First-principles data

clean Ru(0001), ordered monolayer of the sulfonic acid C12H26O3S (R-SO3H → RSO3* + ½ H2, R = dodecyl), 3.17 molecules per nm², 1 per cell by rev-vdW-DF2 → tail gauche bond count 0 per cell, average number of bonds formed with the substrate 3 per molecule, mean bond length between adsorbate O and surface Ru 2.21 Å
clean Mo(110), ordered monolayer of the phosphonic acid C11H25O3P (R-PO(OH)2 → RPO3H* + ½ H2, R = undecyl), 4.09 molecules per nm², 2 per cell by rev-vdW-DF2 → tail gauche bond count 0 per cell, average number of bonds formed with the substrate 3.5 per molecule, mean bond length between adsorbate O and surface Mo 2.30 Å
4H-SiC(0001), with one OH on each top Si atom, ordered monolayer of the silanetriol C18H40O3Si (O-H* + R-Si(OH)3 → O-Si(OH)2R* + H2O, R = octadecyl), 3.49 molecules per nm², 2 per cell by rev-vdW-DF2 (remark: on the hexagonally stacked one of this polytype's two terraces; the silanes aren't cross-linked; a proton has passed between the heads, so the equation gives their average form) → tail gauche bond count 1 per cell, average number of bonds formed with the substrate 1 per molecule, mean bond length between adsorbate Si and surface O 1.65 Å
bare (111)-oriented Cu2O surface, ordered monolayer of the amine C8H19N (R-NH2 → RNH2*, R = octyl), 3.23 molecules per nm², 1 per cell by rev-vdW-DF2 (remark: a non-stoichiometric surface may be more stable; includes a rearrangement of the surface) → tail gauche bond count 0 per cell, average number of bonds formed with the substrate 1 per molecule, N_ads–Cu_surf bond distance 1.93 Å
bare (-111)-oriented monoclinic HfO2 surface, ordered monolayer of the amine C10H6F17N (R-NH2 → RNH2*, R = 1H,1H,2H,2H-perfluorodecyl), 2.29 molecules per nm², 1 per cell by rev-vdW-DF2 → tail gauche bond count 0 per cell, average number of bonds formed with the substrate 1 per molecule, N_ads–Hf_surf bond distance 2.37 Å
bare (100)-oriented TiN surface, ordered monolayer of the alkyne C14H26 (R-C≡CH → RCC* + ½ H2, R = dodecyl), 3.2 molecules per nm², 2 per cell by rev-vdW-DF2 → tail gauche bond count 0 per cell, average number of bonds formed with the substrate 3 per molecule, mean bond length between adsorbate C and surface Ti 2.46 Å
clean Cu(100), ordered monolayer of the thiol C10H5F17S (R-SH → RS* + ½ H2, R = 1H,1H,2H,2H-perfluorodecyl), 2.63 molecules per nm², 1 per cell by rev-vdW-DF2 (remark: without the metal adatoms that real thiolates bind) → tail gauche bond count 1 per cell, average number of bonds formed with the substrate 4 per molecule, mean bond length between adsorbate S and surface Cu 2.30 Å
bare anatase TiO2(101), ordered monolayer of the carboxylic acid C5H10O2 (R-COOH → RCOO* + H*, R = butyl, H* on a surface anion), 3.45 molecules per nm², 2 per cell by rev-vdW-DF2 → tail gauche bond count 0 per cell, average number of bonds formed with the substrate 1.5 per molecule, mean bond length between adsorbate O and surface Ti 2.04 Å
bare W(110), ordered monolayer of the phosphonic acid C8H19O3P (R-PO(OH)2 → RPO3H* + ½ H2, R = octyl), 4.72 molecules per nm², 1 per cell by rev-vdW-DF2 → tail gauche bond count 0 per cell, average number of bonds formed with the substrate 3 per molecule, mean bond length between adsorbate O and surface W 2.27 Å
clean (0001) facet of α-phase Al2O3, ordered monolayer of the amine C8H19N (R-NH2 → RNH2*, R = octyl), 2.56 molecules per nm², 1 per cell by rev-vdW-DF2 → tail gauche bond count 0 per cell, average number of bonds formed with the substrate 1 per molecule, N_ads–Al_surf bond distance 1.98 Å
clean Co(0001), ordered monolayer of the carboxylic acid C13H26O2 (R-COOH → RCOO* + ½ H2, R = dodecyl), 5.44 molecules per nm², 2 per cell by rev-vdW-DF2 → tail gauche bond count 0 per cell, average number of bonds formed with the substrate 2 per molecule, mean bond length between adsorbate O and surface Co 1.99 Å
clean Au(111), ordered monolayer of the carboxylic acid C5H10O2 (R-COOH → RCOO* + ½ H2, R = butyl), 3.92 molecules per nm², 2 per cell by rev-vdW-DF2 (remark: without the herringbone reconstruction) → tail gauche bond count 0 per cell, average number of bonds formed with the substrate 2 per molecule, mean bond length between adsorbate O and surface Au 2.24 Å
bare rutile SnO2(110), ordered monolayer of the thiol C18H38S (R-SH → RS* + H*, R = octadecyl, H* on a surface anion), 4.66 molecules per nm², 2 per cell by rev-vdW-DF2 (remark: sensitive to the slab's thickness; the slab's gap closes, so charge may pass between its sides) → tail gauche bond count 0 per cell, average number of bonds formed with the substrate 1 per molecule, mean bond length between adsorbate S and surface Sn 2.54 Å
bare monoclinic ZrO2(-111), ordered monolayer of the amine C12H27N (R-NH2 → RNH2*, R = dodecyl), 4.51 molecules per nm², 2 per cell by rev-vdW-DF2 → tail gauche bond count 0 per cell, average number of bonds formed with the substrate 1 per molecule, mean bond length between adsorbate N and surface Zr 2.49 Å
α-quartz SiO2(0001) with 9.7 geminal silanols per nm², ordered monolayer of the silanetriol C11H26O4Si (O-H* + R-Si(OH)3 → O-Si(OH)2R* + H2O, R = 11-hydroxyundecyl), 3.25 molecules per nm², 2 per cell by rev-vdW-DF2 (remark: the silanes aren't cross-linked; includes a rearrangement of the surface) → tail gauche bond count 0 per cell, average number of bonds formed with the substrate 1 per molecule, mean bond length between adsorbate Si and surface O 1.67 Å